First-principles data

Q: What does DFT-HSE06 give for B on C's site next to O on C's site in C (Fd-3m) (charge 0, spin 1/2, about Cs symmetry, nucleus: C with 4 C at 1.48 to 1.54 Å, 1.48 Å from the atom with the most spin, mean of 2 alike)?
A: The isotropic HFCC for ¹³C is -28.3 MHz, the dipolar ¹³C hyperfine coupling constant T (A∥ = a_iso + 2T) is 1.10 MHz, the net unpaired spin inside the atomic Voronoi polyhedron is -0.004 electrons, the l = 0 projected spin population in the atom's PAW sphere is -0.004 electrons and the integrated p spin density inside the atomic PAW sphere is -0.018 electrons.

Q: What does DFT-HSE06 give for a pair made of La incorporated on the Hf sublattice and In incorporated on the Hf sublattice in monoclinic hafnium oxide (P21/c, monoclinic) (charge -1, spin 1/2, about C1 symmetry) (remark: this charge is never the stable one)?
A: The net unpaired spin on all hafnium atoms combined is -0.02 electrons, the net unpaired spin on all indium atoms combined is -0.01 electrons, the net unpaired spin on all lanthanum atoms combined is 0.02 electrons and the net unpaired spin on all oxygen atoms combined is 1.00 electrons.

Task: estimate the r2SCAN ΔSCF result for the metal atom (of those within 4 Å) whose 1s level changes most at an O vacancy (charge +2) in amorphous In-Ga-O with In:Ga = 1:2 (remark: not checked against measurements; a learned potential made the glass; without the cell's charged background, about 0.2 eV higher per unit of positive charge; some sites include a lasting rearrangement of the glass).
Answer: lowest shift in In 3d core-electron binding energy (ΔCEBE) among 16 indium sites, measured from the indium mean in the defect-free film -0.17 eV and maximum ΔEB(In 3d) over 16 In-occupied sites, referenced to the mean for In in the defect-free film 0.63 eV

Q: What does DFT-r2SCAN give for S diffusing interstitially in tetragonal tungsten disilicide (WSi2) (I4/mmm, tetragonal) (at the highest saddle for diffusion in three dimensions, S next to 4 Si and 2 W)?
A: The net Bader charge of sulfur is -1.94 e and the Bader atomic volume of sulfur is 16.1 Å³.

Q: What does DFT-PBEsol give for C54 TiSi2 with Mn substituted on Si sites at the (131) twin boundary (one solute atom per 0.73 nm², with a the shortest axis and c the longest) (remark: not checked against measurements)?
A: The change in ideal work of separation per segregant atom, Rice-Wang thermodynamic model, segregant at its most favourable site on either fracture surface (negative if embrittling) is -0.01 eV.

Task: estimate the RPBE on r2SCAN geometries result for an extra Sb atom in amorphous Ni60Nb40 (relaxed from the largest voids, mean over sites) (remark: the same calculation in r2SCAN missed its lab check; a learned potential made the glass; single hops understate the barrier to diffusion).
Answer: migration barrier of the lowest-energy single hop, relative to its starting site 1.57 eV

Q: What does harmonic transition-state theory on RPBE//rev-vdW-DF2 give for the surface step RhH(CO)4* + O* → RhH(CO)3* + CO2* on an Rh(111) slab carrying 10.2 preadsorbed O atoms per nm² (1.57 nm² cell) (remark: it may split as it lands; the barrier may be too high, as the path starts above the reactants' lowest state; may be too fast, as any rise to the separated fragments isn't counted)?
A: The lg(kf/s⁻¹) at 200 °C, site-normalised, unit coverages is -2.0, the lg(kf/s⁻¹) at 300 °C, site-normalised, unit coverages is 0.6 and the lg(kf/s⁻¹) at 400 °C, site-normalised, unit coverages is 2.4.

Q: What does HSE06 on r2SCAN geometries give for an O atom (bonded to 3 In and 1 Zn; 3.31 Å from the defect) at an O vacancy (charge 0; the missing O was bonded to 4 In; nearest metals In at 1.7 Å, In at 2.0 Å, In at 2.5 Å, In at 2.9 Å and Zn at 3.7 Å) in amorphous In-Ga-Zn-O (In:Ga:Zn = 10:1:1) (remark: such values missed their lab check; a learned potential made the glass)?
A: The ¹⁷O C_Q is -1.60 MHz.

Task: estimate the DFT-PBEsol result for Sr3Ti2O7 in the Ruddlesden-Popper structure with 2 substitutional Ba on the Sr sublattice per 2-formula-unit cell (lowest arrangement found, stress-free, space group I4/mmm, the ideal Ruddlesden-Popper cell's axes a ≤ b) (remark: the same calculation in r2SCAN+rVV10 missed its lab check).
Answer: a-axis soft-mode contribution normalized to the a-axis ionic dielectric constant 0.97 and fractional soft-mode contribution to ε_ion along b 0.97

Task: estimate the transition-state theory on RPBE with r2SCAN+rVV10's prefactor result for an isolated Rh adatom at the A-type step (square microfacet) of Ag(111) (remark: the same calculation in r2SCAN+rVV10 missed its lab check on barriers; the adatom is metastable, as it's lower once it enters or rearranges the surface; the prefactor is assumed, and may be tenfold off).
Answer: push-out rate per path for descending the step at 25 °C 5.9e+10 s⁻¹

Q: What does r2SCAN ΔSCF give for Ge on Al's site next to Sc on Al's site in wurtzite AlN (P63mc) (charge +1, atom: N with 1 Ge at 1.85 Å, 2 Al at 1.89 to 1.91 Å and 1 Sc at 2.08 Å, 1.8 Å from the defect) (remark: such values missed their lab check)?
A: The ΔBE(N 1s) vs. defect-free bulk is 0.85 eV, the N 1s BE shift due to initial-state effects, relative to the perfect lattice is 1.09 eV and the final-state term of the N 1s CLS (referenced to the defect-free bulk) is -0.24 eV.

Q: What does HISS give for an O vacancy with 2 N in place of 2 O beside it near the interface of amorphous Al2O3 on β-Ga2O3(-201) (1.1 Å into the amorphous Al2O3 from interface 1) (remark: one site in one model; a metastable level in HSE06; involves a charge at which two N have bonded as N2 or its anion; the defect moves or rebonds away from this site; includes a wider rearrangement of the stack; the same calculation in HSE06 missed its lab check)?
A: The charge transition level (CTL) +4/+3 with the β-Ga2O3 VBM set to zero is 1.43 eV and the charge transition level (CTL) +2/+1 with the β-Ga2O3 VBM set to zero is 3.97 eV.

Task: estimate the PBEsol ΔSCF on r2SCAN+rVV10 geometries result for a Sn atom (in C2H8NOSn; bonded to O and N, and to 3 O of the surface) of the adsorbed product of the step (O)2Sn(NMe2)2* + H2O → (O)2Sn(NMe2)(OH)* + HNMe2 (earlier: Sn(NMe2)4 binds at O-H and loses NMe2 as HNMe2, then the grafted group loses NMe2 as HNMe2 to another O-H) on hydroxylated SnO2(110) surface of rutile carrying 4.7 terminal plus 4.7 bridging OH per nm² (coverage 0.78 per nm²) (remark: its lab check passed, but had no case like this; one NMe2 had taken a further hydrogen beforehand, which the equation doesn't show; its calibration, in a metal, may not carry over; the product may have lower forms).
Answer: binding energy Eb of the tin 3d5/2 level with respect to the vacuum level of the surface without adsorbates (calibrated to one measured line) 492.18 eV

Q: What does LAK on r2SCAN geometries give for an In atom (bonded to 7 O; 3.17 Å from the defect) at interstitial H (charge -1; as H on metal; nearest metals Ga at 1.6 Å, In at 2.1 Å, In at 2.6 Å, In at 3.2 Å and In at 3.5 Å) in amorphous In-Ga oxide (In:Ga = 2:1) (remark: such values missed their lab check, which had only other elements; a learned potential made the glass; usually not the lowest form at this charge)?
A: The ¹¹⁵In NMR quadrupolar coupling parameter C_Q is -372 MHz.

Q: What does r2SCAN+rVV10 give for SnS-type Janus monolayer PbGeSe2 having Ge–Se atoms on the top face and Pb–Se atoms on the bottom face (in a form that is relaxed from a start with the two planes slid opposite ways, and the metals close together between the chalcogens, on the polar form's lattice) (remark: not checked against measurements)?
A: The total energy with respect to the polar structure is 242.65 meV per 4-atom cell.

Task: estimate the RPBE//rev-vdW-DF2 result for the TiF4* → TiF3* + F* step on Al-terminated Al3Ti(110) at a CH3CH(CH2)CH3 precoverage of 3.6 nm⁻² (1.4 nm² cell) (remark: the saddle has no imaginary mode on a rigid slab; the layer rearranges into a higher form than its reference, and a lower one may exist).
Answer: energy of the activated complex relative to the reactant in the gas phase 1.18 eV and difference in gas-referenced transition-state energy between the covered and clean surfaces (covered − clean) 1.49 eV

Task: estimate the DFT-r2SCAN result for an O atom (bonded to 2 In and 2 Ga at 1.83 to 2.50 Å) in amorphous In-Ga-Zn-O (In:Ga:Zn = 1:2:1) (defect-free, quenched sample 7) (remark: such values missed their lab check; a learned potential made the glass).
Answer: ¹⁷O C_Q -3.33 MHz and electric field gradient asymmetry parameter 0.83

Q: What does harmonic transition-state theory on rev-vdW-DF2 give for the reaction Mo(N(CH3)2)4* → Mo(CH3NCH2)(N(CH3)2)3* + H* on Si-terminated tetragonal MoSi2(112) precovered with 4.8 I per nm² (1.65 nm² cell) (remark: this method missed its lab check on clean surfaces' barriers; the layer rearranges into a higher form than its reference, and a lower one may exist; any barrier to entering the layer is left out; may be too fast, as any rise to the separated fragments isn't counted)?
A: The log10 of the probability of reaction per impinging gas molecule at 300 °C, provided the layer does not block it is -2.9.

Task: estimate the DFT-r2SCAN result for a Ga atom (bonded to 4 O and 1 H; to 5 O without the defect; 1.88 Å from the defect) at an O vacancy holding one H (charge +1; as H on metal; the missing O was bonded to 4 Ga; nearest metals Ga at 1.9 Å, Ga at 2.1 Å, Ga at 2.5 Å, Ga at 2.7 Å and Ga at 3.0 Å) in amorphous In-Ga oxide (In:Ga = 1:5) (remark: such values missed their lab check; a learned potential made the glass; the structure isn't a minimum in HSE06; includes a lasting rearrangement of the glass; the sign means little, as η is near 1).
Answer: nuclear quadrupole coupling constant C_Q of ⁷¹Ga 10.6 MHz and electric field gradient asymmetry parameter 0.97

Task: estimate the DFT-HSE06 result for a silicon vacancy close to the Si(001)/Si4O5N2 interface (1.0 Å into the Si from interface 1, at a site bonded to 1 O + 3 Si) (remark: one site in one model; this method missed its lab check).
Answer: isotropic hyperfine coupling constant A_iso of the 29Si nucleus with the most spin density, charge state -1 -391.7 MHz

Q: What does rev-vdW-DF2 give for an ordered monolayer of the aminosilane C14H16F17NSi (O-H* + R-SiMe2(NMe2) → O-SiMe2R* + HNMe2, R = 1H,1H,2H,2H-perfluorodecyl) on 4H-SiC(0001), with one OH on each top Si atom (3.05 molecules per nm², 1 per cell) (remark: this kind of calculation missed its lab check; on the hexagonally stacked one of this polytype's two terraces; such tilts were far too large; the reference surface relaxed to a lower form)?
A: The tilt angle of the tails relative to the surface normal is 27 deg.

Q: What does DFT-r2SCAN give for a Ga atom (bonded to 4 O; 3.54 Å from the defect) at an O vacancy holding one H (charge +1; as H on metal; the missing O was bonded to 1 Ga and 2 Zn; nearest metals Zn at 1.6 Å, Zn at 1.9 Å, Ga at 2.8 Å, Ga at 3.2 Å and Ga at 3.4 Å) in amorphous Ga-Zn-O with Ga:Zn = 1:1 (remark: such values missed their lab check; a learned potential made the glass; includes a lasting rearrangement of the glass)?
A: The nuclear quadrupole coupling constant C_Q of ⁷¹Ga is -13.9 MHz and the electric field gradient asymmetry parameter is 0.55.

Q: What does PBEsol ΔSCF on r2SCAN+rVV10 geometries give for a Si atom (bonded to 2 H and 2 N) of intact adsorbed SiH2(NEt2)2 on dried amorphous SiO2, with strained, exposed Si and 1.4 free OH per nm² (coverage 0.69 per nm²) (remark: not checked against measurements; one small patch, and a learned potential made the glass; the surface is metastable, as it has a lower form; at best metastable, as a reacted form is lower)?
A: The Si 2p3/2 XPS binding-energy shift referenced to Si bonded to 2 H and 2 N in gaseous H2Si[N(C2H5)2]2 is 1.30 eV.

Task: estimate the PBEsol on HSE06 geometries result for an O vacancy (charge 0; 0.7 Å into the amorphous SiO2 from the interface; nearest its centre are Si at 1.3 Å, Si at 1.4 Å and O at 2.4 Å) in a stack of SiO2 on strained Si0.5Ge0.5(001) lattice-matched in plane to Si (remark: atoms' shifts narrowly missed their lab check; one small model of the interface; the alloy is an ordered stand-in).
Answer: change in Si 2p binding energy on introducing the defect (initial-state model, 3-atom average at 4.0 Å from the defect centre) 0.02 eV, defect-induced Si 2p BE shift in the initial-state approximation (one atom, 4.1 Å from the defect center) 0.03 eV and defect-induced Si 2p BE shift in the initial-state approximation (one atom, 4.2 Å from the defect center) 0.11 eV

Q: What does DFT (LDA) give for polar orthorhombic (Pca21) HfO2 with Sc on 12.5% of the cation sites and Mo on 6.25% of the cation sites (stress-free, one quasi-random Hf26Sc4Mo2O64 cell, single domain, axis 1 the long one and 3 along the polarization as counted from fluorite) (remark: not checked against measurements)?
A: The piezoelectric coefficient e33 is -1.65 C m⁻², the piezoelectric coefficient e31 is -1.82 C m⁻², the piezoelectric coefficient e32 is -1.62 C m⁻², the piezoelectric coefficient e15 is -0.31 C m⁻² and the piezoelectric coefficient e24 is 0.70 C m⁻².

Task: estimate the DFT-r2SCAN result for interstitial H at the interfaces of SiO2 on both polar surfaces of GaN (1.8 Å into the amorphous SiO2 from interface 1, the Ga face, (0001), of GaN against SiO2, bonded to 1 O at charge +1, bonded to 1 Si at charge -1) (remark: one site in one model; includes a wider rearrangement of the stack; the H stays a proton, with its electrons on the stack's own atoms; its depth differs with its charge; the same calculation in HSE06 missed its lab check).
Answer: spacing of the (q/q−1) and (q+1/q) charge transition levels, U_eff = ε(q/q−1) − ε(q+1/q), at q = 0 -1.64 eV

Task: estimate the LAK on r2SCAN geometries result for Sn-substituted GaP (F-43m, 1.56% Sn occupancy on the Ga site, 3.9×10²⁰ cm⁻³) (periodic array of neutral dopants, at the undoped r2SCAN lattice, no spin-orbit coupling) (remark: the same calculation in HSE06 missed its lab check).
Answer: calculated energy gap change of the dopant-free host with an equal number of excess electrons in a homogeneous neutralizing background 0.001 eV

Task: estimate the DFT-HSE06 result for C on O's site with added H near the interface of amorphous Al2O3 on bixbyite In2O3(001) (0.4 Å into the amorphous Al2O3 from interface 1) (remark: one site in one model).
Answer: net magnetic moment (spin only) in charge state +1 0.00 Bohr magnetons

Task: estimate the ωB97M-V/SMD//B3LYP-D4 result for the second intermediate in the aqueous cleavage of the Zr-O bond of Zr(OH)3-OZr(OH)3 (a cluster model of ZrO2) by F⁻ (2 further explicit waters, etchant at 1 mol/L, a path on which the metal first binds the new group; at this point: with the bond whole and a new group other than water on the metal).
Answer: Zr-O Wiberg bond order (bond to the leaving group) 0.45, IAO charge on the central Zr atom 1.74 e, IAO charge on the leaving O -0.84 e and Wiberg bond order of the new Zr–F bond 0.58

Q: What does DFT (LDA) give for polar orthorhombic (Pca21) HfO2 with Mg on 3.12% of the cation sites and Ta on 6.25% of the cation sites (stress-free, one quasi-random Hf29Ta2MgO64 cell)?
A: The mean static dielectric constant at fixed strain is 21.5, the low-frequency dielectric constant along [100], the long axis, at constant strain is 19.4, the static dielectric constant along b at fixed strain is 23.9 and the static dielectric constant along the polar c axis at fixed strain is 21.3.

Task: estimate the PBEsol on rescaled r2SCAN geometries result for F at a vacancy trap on the W sublattice of hexagonal tungsten carbide (WC) (P-6m2, hexagonal) (remark: not checked against measurements).
Answer: log10 of the vacancy concentration per host atom required to trap 50% of the F at 100 °C -51.6, log10 of the vacancy concentration per host atom required to trap 50% of the F at 400 °C -29.1 and log10 of the vacancy concentration per host atom required to trap 50% of the F at 800 °C -18.6

Q: What does DFT-r2SCAN give for a pair made of a Ga vacancy defect and Mn incorporated on the Ga sublattice in α-gallium nitride (in its lowest form at each charge) (remark: the spin is unsure; not checked against measurements)?
A: The lowest diagonal component of the elastic dipole tensor in its principal axes, for charge state -1 and a Fermi level at the valence band edge (positive if it swells the crystal) is -2.4 eV, the middle principal elastic dipole moment at charge -1, Fermi level at VBM (sign convention: positive expands the crystal) is 2.2 eV and the largest eigenvalue of the defect force-dipole tensor at charge -1, with the Fermi level at the valence band edge (positive when the defect expands the lattice) is 6.0 eV.